D022-ScAl3 in I4/mmm was studied in DFT-r2SCAN, where its Sc 3d contribution to N(E_F) in states per eV per Sc atom equals 0.90 and its Al 3p contribution to N(E_F) in states per eV per Al atom equals 0.26.
Zr3Mo4 in I4/mmm was studied in DFT-r2SCAN, where its Zr 4d contribution to N(E_F) in states per eV per Zr atom equals 0.92 and its Mo 4d contribution to N(E_F) in states per eV per Mo atom equals 0.56.
Y2MnIr4P3 in P-4m2 was studied in DFT-r2SCAN, where its Y 4d contribution to N(E_F) in states per eV per Y atom equals 0.55, its Mn 3d contribution to N(E_F) in states per eV per Mn atom equals 0.53, its Ir 5d contribution to N(E_F) in states per eV per Ir atom equals 0.23 and its P 3p contribution to N(E_F) in states per eV per P atom equals 0.16.
Within DFT-r2SCAN, La3Sn4Bi in I4/mcm is found to have a La 5d contribution to N(E_F) in states per eV per La atom of 0.77, a La 4f contribution to N(E_F) in states per eV per La atom of 0.15, a Sn 5s contribution to N(E_F) in states per eV per Sn atom of 0.052, a Sn 5p contribution to N(E_F) in states per eV per Sn atom of 0.35, a Bi 6s contribution to N(E_F) in states per eV per Bi atom of 0.016 and a Bi 6p contribution to N(E_F) in states per eV per Bi atom of 0.30.
TaFeRhPt in Pmmm was studied in DFT-r2SCAN, where its Ta 5d contribution to N(E_F) in states per eV per Ta atom equals 0.30, its Fe 3d contribution to N(E_F) in states per eV per Fe atom equals 0.48, its Rh 4d contribution to N(E_F) in states per eV per Rh atom equals 0.17 and its Pt 5d contribution to N(E_F) in states per eV per Pt atom equals 0.10.
CuGaAl4 in I4_1/amd was studied in DFT-r2SCAN, where its Cu 3d contribution to N(E_F) in states per eV per Cu atom equals 0.075, its Ga 4s contribution to N(E_F) in states per eV per Ga atom equals 0.041, its Ga 4p contribution to N(E_F) in states per eV per Ga atom equals 0.20 and its Al 3p contribution to N(E_F) in states per eV per Al atom equals 0.17.
Y4Bi2AsTe in P2/m was studied in r2SCAN+rVV10, where its Y 4d contribution to N(E_F) in states per eV per Y atom equals 0.41, its Bi 6s contribution to N(E_F) in states per eV per Bi atom equals 0.002, its Bi 6p contribution to N(E_F) in states per eV per Bi atom equals 0.087, its As 4s contribution to N(E_F) in states per eV per As atom equals 0.003, its As 4p contribution to N(E_F) in states per eV per As atom equals 0.056 and its Te 5s contribution to N(E_F) in states per eV per Te atom equals 0.004.
LaAg7Al5 in Imm2 was studied in DFT-r2SCAN, where its La 5d contribution to N(E_F) in states per eV per La atom equals 1.01, its La 4f contribution to N(E_F) in states per eV per La atom equals 0.076, its Ag 4d contribution to N(E_F) in states per eV per Ag atom equals 0.051 and its Al 3p contribution to N(E_F) in states per eV per Al atom equals 0.31.